{"formula": "clean hexagonal La2O3(0001)", "case": "surface O atom (bonded to 3 La, and to Hf of the adsorbate; 0.5 Å above the adsorbate-free surface's top heavy atom) beside the adsorbed product of the step Hf(NMe2)4 → Hf(NMe2)3* + NMe2*, θ = 0.83 nm⁻²", "xc": "r2SCAN+rVV10", "remark": "the product may have lower forms", "shortest O–La bond length [angstrom]": 2.37, "longest O–La bond length [angstrom]": 2.50, "surface–adsorbate O–Hf bond length [angstrom]": 2.19}